First-principles data

zinc monoxide (P6_3mc, #186), ε_biax = +0.5% in the (11-20) plane by PET-MAD-S 1.6 (machine-learned potential) => lowest optical phonon at the zone centre (negative if imaginary) 30.04 cm⁻¹
Sb3GaN2As2 (Cmm2, #35) by HSE => density of states within about 0.2 eV of the Fermi level 0.205 states/eV per atom
MgCd3S3Se (P3m1), at 1 GPa by SG4 => theoretical smallest direct gap 1.080 eV
dimolybdenum trioxide (R-3c, #167) by GGA-PBEsol (remark: without LO-TO splitting) => top optical phonon 725 cm-1
vanadium(IV) sulfide (R-3m, #166) by vdW-DF2 => volume 19.9 Å³/atom
Na8SeO3 (Pm-3m, #221) by GGA-PBEsol => mean electron mass 0.28 m_e
NaLiGeF6 (P312, #149) by HSE => theoretical band gap 8.89 eV
PbBe4SSe4 (I-4m2), on the lattice of CdBe4SSe4 by HSE => mean distance to the nearest neighbour 2.235 Å, mean distance from the Pb site to its 4 nearest neighbours 2.839 Å
In2Ga2SSe3 (Pm), -3% biaxial strain in the (001) plane by LDA (VWN) => theoretical band gap 1.10 eV
InAl4P3As2 (I-4m2, #119) by r²SCAN => theoretical smallest direct gap 1.584 eV
BaLaAgS3 (Cmcm, #63) by r²SCAN => energy of formation -1.96 eV/atom
In2NiCu (P4/mmm, #123) by r²SCAN => density of states within about 0.2 eV of the Fermi level 0.254 states/eV per atom, mean Fermi velocity 9.994 10⁵ m/s, Drude plasma energy (mean over directions) 6.809 eV, Drude plasma energy (in the basal plane) 6.897 eV, Drude plasma energy (along c) 6.628 eV, resistivity times mean free path, ρλ (mean over directions) 11.30 10⁻¹⁶ Ω m²